Computed values

## Hg₄CdS₅ [#160]
HSE06+D3 results
computed direct band gap: 0.67 eV
computed electronic band gap Eg with SOC included: 0.64 eV
crystallographic density Dx: 7.19 g/cm^3
energy above the convex hull of competing phases: 8 meV per atom

## NbPt₅Si(113) slab [#123]
r²SCAN+rVV10 results
surface formation energy: 1.96 J/m²

## AuTi₃Cl₅ [#8]
rev-vdW-DF2 results
mean atomic volume: 18.9 Å3/atom

## KMnO₂ [#63]
r²SCAN+U results
heat of formation: -1.92 eV per atom